DFT results

Crystal  Symmetry  Method  Result
C5H8LiNO4  P1  r2SCAN+rVV10  gap slope with pressure -15.6 meV/GPa; theoretical gap slope with log volume 0.48 eV; theoretical least direct gap slope with log volume 0.62 eV; hydrostatic bulk modulus 30.9 GPa
YMgCuP2  P3m1  r2SCAN  gap slope with pressure 53.3 meV/GPa; theoretical gap slope with log volume -3.83 eV; hydrostatic bulk modulus 71.9 GPa
CrMgAgF₆  P-31c  r2SCAN+U  gap slope with pressure -82.6 meV/GPa; theoretical gap slope with log volume 4.21 eV; theoretical least direct gap slope with log volume 4.13 eV; log moment slope with log volume 0.02; hydrostatic bulk modulus 50.9 GPa
Sn₂PtFeNb₂  I-42d  r2SCAN  gap slope with pressure 2.4 meV/GPa; theoretical gap slope with log volume -0.41 eV; theoretical least direct gap slope with log volume -0.53 eV; hydrostatic bulk modulus 171 GPa